Crystal  Space group  System  Functional  Remark  Result  lab value
Si(001)/Y5Ge3 interface  -  -  DFT-r2SCAN  -  interfacial energy σ 0.328 J m⁻²  -
Pt2Si on Si(111)  -  -  r2SCAN with HSE06 band edges  -  Schottky barrier to the conduction band 0.690 eV; Schottky barrier to the valence band 0.429 eV  Pt2Si on Si: Schottky barrier for electrons = 0.78 eV (n-type Si)
monolayer SnS on a TiS2 electrode  -  -  r2SCAN+rVV10  -  unrelaxed interfacial cleavage energy 0.406 J m⁻²; out-of-plane spacing between the 2D layer and the electrode 2.96 Å; contact work function 5.92 eV; VL shift on addition of the two-dimensional layer -0.949 eV  -
tetragonal Zn3MoZr4  P4/mmm, No. 123  -  DFT-r2SCAN  -  rigidity modulus 46 GPa; Young's modulus E 121 GPa  -
KLuS2(10-14)/CdSnAs2(110)  -  -  r2SCAN+rVV10  -  work of separation 0.492 J m⁻²; closest atomic contact across the interface 2.58 Å; interfacial dipole -1.07 eV  -
hexagonal CdSe(11-20)/LiB3O5(100) interface  -  -  r2SCAN+rVV10 with HSE06 band edges  -  valence-band edge of CdSe above that of LiB3O5 3.57 eV; conduction-band edge of CdSe above that of LiB3O5 -3.39 eV  -
P63/mmc PtSn(10-11) on F-43m GaSb(100)  -  -  r2SCAN+rVV10  this method failed a lab check: work of separation  work of separation 1.88 J m⁻²  -
Ni3N(10-11)/Rb2P3(111)  -  -  r2SCAN+rVV10  -  closest atomic contact across the interface 2.07 Å; interfacial dipole 2.76 eV  -
TeO2(101)/SnNb2O6(001) interface  -  -  r2SCAN+rVV10 with HSE06 band edges  -  valence-band edge of TeO2 above that of SnNb2O6 -1.20 eV; conduction-band edge of TeO2 above that of SnNb2O6 0.442 eV  -
P63/mmc SrAgP(0001) on R3m InGaZnO4(11-20)  -  -  r2SCAN+rVV10  -  work of separation 1.25 J m⁻²; closest atomic contact across the interface 2.33 Å; interfacial dipole -2.41 eV  -
c-BN(110)/TiCoSb(110)  -  -  r2SCAN+rVV10  -  work of separation 1.09 J m⁻²; closest atomic contact across the interface 1.97 Å; interfacial dipole 1.12 eV  -
Ba2ZnSb2(011)/rhombohedral InSe(0001), lattice match 2  -  -  r2SCAN+rVV10  -  work of separation 0.318 J m⁻²; closest atomic contact across the interface 3.28 Å; interfacial dipole -0.691 eV  -
Cu3Au(111)/C-terminated ζ-Fe2N-type W2C(110) interface  -  -  r2SCAN+rVV10  -  work of separation 2.52 J m⁻²; work of adhesion (lesser of the work of separation and twice the metal surface energy) 2.52 J m⁻²; contact angle (CA) 56.8 deg; vertical distance across the interface 1.83 Å  -
hexagonal SnAlTi6  P-6m2, No. 187  -  DFT-r2SCAN  -  volume 17.2 Å³ per atom  -
film of TiAlN2(001) [rock salt (100)] on Cu2O(110)  -  -  r2SCAN+rVV10 with HSE06 band edges  this method failed a lab check: a barrier's change between two metals on one substrate  Schottky barrier to the conduction band 0.459 eV; Schottky barrier to the valence band 1.49 eV  -
CaO(100)/SnTe(100) interface  -  -  r2SCAN+rVV10 with HSE06 band edges  -  valence-band edge of CaO above that of SnTe -2.13 eV; conduction-band edge of CaO above that of SnTe 2.92 eV  -
tetragonal GaCoMn  I4mm, No. 107  -  DFT-r2SCAN  -  formation enthalpy -0.26 eV/atom  -
Nb2Ni2Si3  Cmcm  -  DFT-r2SCAN  -  volume 13.6 Å³ per atom  -
PbZrO3/LaInO3 on LaInO3(001)  -  -  a dielectric-dependent hybrid+SOC  this method failed a lab check: barrier for electrons  conduction-band edge of LaInO3 above that of PbZrO3 0.580 eV  -
Ru on GaAs(110)  -  -  DFT-r2SCAN  -  interfacial energy σ 1.38 J m⁻²  -
V2AlC(0001)/DyCl3(021)  -  -  r2SCAN+rVV10  -  closest atomic contact across the interface 2.38 Å; interfacial dipole 0.854 eV  -
Pm-3m HoRh(110) on P63mc CdS(11-20)  -  -  r2SCAN+rVV10  -  closest atomic contact across the interface 2.45 Å; interfacial dipole -0.491 eV  -
1L-LaOBr/1L-PdS2  -  -  r2SCAN+rVV10 with HSE06 band edges  this method failed a lab check: barrier for holes  valence-band edge of PdS2 above that of LaOBr 1.73 eV  -
Y3InO6  Ia-3  partner: Ag(001)  a learned potential, on a structure that it relaxed and DFT didn't  -  adhesion work with the silver (001) surface predicted by a machine-learned interatomic potential on its own optimized geometry, without DFT optimization 0.81 J m⁻²; wetting ratio with Ag(001) from a machine-learned potential (structure relaxed with that potential, not with DFT) 0.31; MLIP interfacial energy with Ag(001) (MLIP-relaxed geometry, no DFT relaxation) 1.63 J m⁻²  -